{"compound": "hexagonal GaInS3", "space_group": "P6_3/mmc", "method": "MACE-MPA-0 (machine-learned potential)", "elastic constant C44 [GPa]": 33.15, "Poisson's ratio (Hill)": 0.343, "longitudinal wave velocity of the polycrystalline aggregate [km/s]": 5.169, "transverse elastic wave velocity in the polycrystal [km/s]": 2.527, "θD from the mean sound velocity [K]": 303.9}
{"compound": "tetragonal At2Cs2K2O", "space_group": "I4/mmm", "method": "PET-MAD-S 1.6+D3(BJ) (machine-learned potential)", "elastic constant C44 [GPa]": 3.13, "Poisson's ratio (Hill)": 0.273}
{"compound": "K2CdSnBi2", "space_group": "P3m1", "method": "HSE", "elastic constant C44 [GPa]": 0.72, "Poisson's ratio (Hill)": 0.389}
{"compound": "trigonal AuCuGe2La2", "space_group": "P3m1", "method": "PET-OMAD-S (machine-learned potential)", "elastic constant C44 [GPa]": 38.86, "Poisson's ratio (Hill)": 0.305, "longitudinal wave velocity of the polycrystalline aggregate [km/s]": 3.904, "transverse elastic wave velocity in the polycrystal [km/s]": 2.067, "θD from the mean sound velocity [K]": 245.1}
{"compound": "cubic MoTa", "space_group": "Fd-3m", "method": "GGA-PBEsol", "elastic constant C44 [GPa]": 59.47, "Poisson's ratio (Hill)": 0.361, "longitudinal wave velocity of the polycrystalline aggregate [km/s]": 4.954, "transverse elastic wave velocity in the polycrystal [km/s]": 2.308, "θD from the mean sound velocity [K]": 304.9}
{"compound": "tetragonal Al2LiSc3", "space_group": "P4/mmm", "method": "HSE", "elastic constant C44 [GPa]": 67.40, "Poisson's ratio (Hill)": 0.207, "longitudinal wave velocity of the polycrystalline aggregate [km/s]": 6.393, "transverse elastic wave velocity in the polycrystal [km/s]": 3.884, "θD from the mean sound velocity [K]": 471.5}
{"compound": "trigonal Al6PSb5", "space_group": "P3m1", "method": "PET-MAD-S 1.6 (machine-learned potential)", "elastic constant C44 [GPa]": 24.71, "Poisson's ratio (Hill)": 0.274, "empirically estimated Vickers hardness [GPa]": 4.447, "longitudinal wave velocity of the polycrystalline aggregate [km/s]": 4.883, "transverse elastic wave velocity in the polycrystal [km/s]": 2.724, "θD from the mean sound velocity [K]": 297.5}
{"compound": "rhombohedral AlGaS6Zn3", "space_group": "R3m", "method": "MACE-MPA-0 (machine-learned potential)", "elastic constant C44 [GPa]": 23.64, "Poisson's ratio (Hill)": 0.321, "longitudinal wave velocity of the polycrystalline aggregate [km/s]": 5.386, "transverse elastic wave velocity in the polycrystal [km/s]": 2.766, "θD from the mean sound velocity [K]": 339.4}
{"compound": "K2NaP", "space_group": "F-43m", "method": "GGA-PBEsol", "elastic constant C44 [GPa]": 7.71, "Poisson's ratio (Hill)": 0.341, "longitudinal wave velocity of the polycrystalline aggregate [km/s]": 3.838, "transverse elastic wave velocity in the polycrystal [km/s]": 1.887, "θD from the mean sound velocity [K]": 211.6}
{"compound": "rhombohedral GeIn2O6Zn", "space_group": "R-3", "method": "PET-OMat-S+D3(BJ) (machine-learned potential)", "elastic constant C44 [GPa]": 49.76, "Poisson's ratio (Hill)": 0.304, "longitudinal wave velocity of the polycrystalline aggregate [km/s]": 5.697, "transverse elastic wave velocity in the polycrystal [km/s]": 3.025, "θD from the mean sound velocity [K]": 448.2}
{"compound": "K2SCl4", "space_group": "I4/mmm", "method": "SevenNet-l3i5 (machine-learned potential)", "elastic constant C44 [GPa]": 3.97, "Poisson's ratio (Hill)": 0.268, "longitudinal wave velocity of the polycrystalline aggregate [km/s]": 2.962, "transverse elastic wave velocity in the polycrystal [km/s]": 1.668, "θD from the mean sound velocity [K]": 176.8}
{"compound": "tetragonal Bi2SnZn", "space_group": "I-42d", "method": "HISS", "elastic constant C44 [GPa]": 30.24, "Poisson's ratio (Hill)": 0.272, "longitudinal wave velocity of the polycrystalline aggregate [km/s]": 3.164, "transverse elastic wave velocity in the polycrystal [km/s]": 1.770, "θD from the mean sound velocity [K]": 180.9}
{"compound": "hexagonal InKO2", "space_group": "P6_3/mmc", "method": "MACE-MPA-0 (machine-learned potential)", "elastic constant C44 [GPa]": 30.09, "Poisson's ratio (Hill)": 0.277, "longitudinal wave velocity of the polycrystalline aggregate [km/s]": 5.183, "transverse elastic wave velocity in the polycrystal [km/s]": 2.881, "θD from the mean sound velocity [K]": 385.9}
{"compound": "tetragonal GaInTe4Zn", "space_group": "I-4", "method": "PET-OMAD-S (machine-learned potential)", "elastic constant C44 [GPa]": 22.07, "max. Γ phonon freq. (computed cell) [cm-1]": 207.2, "ZnIn2Te4–ZnGa2Te4 mixing energy (I-4 endmembers as reference) [meV per atom]": 0.115, "Poisson's ratio (Hill)": 0.270, "longitudinal wave velocity of the polycrystalline aggregate [km/s]": 3.249, "transverse elastic wave velocity in the polycrystal [km/s]": 1.824}
{"compound": "tetragonal AsB4P2Sb", "space_group": "P-4m2", "method": "PET-MAD-S 1.6 (machine-learned potential)", "elastic constant C44 [GPa]": 145.3, "Poisson's ratio (Hill)": 0.162, "empirically estimated Vickers hardness [GPa]": 18.65, "longitudinal wave velocity of the polycrystalline aggregate [km/s]": 8.153, "transverse elastic wave velocity in the polycrystal [km/s]": 5.177, "θD from the mean sound velocity [K]": 710.1}
{"compound": "cubic Mo3Nb", "space_group": "Fm-3m", "method": "GGA-PBEsol", "elastic constant C44 [GPa]": 90.09, "Poisson's ratio (Hill)": 0.310, "longitudinal wave velocity of the polycrystalline aggregate [km/s]": 6.369, "transverse elastic wave velocity in the polycrystal [km/s]": 3.342, "θD from the mean sound velocity [K]": 443.5}